Crystal	System	Functional	Remark	ΔZPE of the activation barrier, relative to the path's initial state [eV]	ΔE$_{ZPE}$ of the TS with respect to the separated reactants [eV]
H/Si(110) surface, H-covered everywhere but the reaction site	reaction AlCl3(g) → AlCl2* + Cl* (dissociative adsorption) at two bonded surface atoms (bare Si and bare Si), 1.25 nm² surface cell	r2SCAN+rVV10	the saddle covers only a later part of the step	-0.01	0.04